Q: What does rev-vdW-DF2//r²SCAN+rVV10 give for the reaction Ru(EtCp)2 → C14H17Ru* + H* (by C-H scission; Ru(EtCp)2 = bis(ethylcyclopentadienyl)ruthenium) at a full inhibitor layer of ethanethiol (bound by EtSH → C2H5S* + ½ H2; 6.3 per nm²), less one molecule per cell, on bare ruthenium(0001) (cell footprint 1.57 nm²) (remark: not checked against measurements)?
A: The reaction energy to the adsorbed products, relative to the separated reactants is 0.28 eV.

Task: estimate the optB88-vdW//r²SCAN+rVV10 result for the reaction [C5H13O2Si]* + Mo(CO)6 → [C5H13O2Si]Mo(CO)5* + CO at a full inhibitor layer of trimethoxy(propyl)silane (bound by Si(nPr)(OMe)3 → SiC5H13O2* + CH2O* + ½ H2; 2.0 per nm²) on bare molybdenum(110) (cell footprint 1.54 nm²) (remark: not checked against measurements).
Answer: reaction energy to the adsorbed products, relative to the separated reactants -0.97 eV and net reaction energy with reactants and products at infinite separation 0.86 eV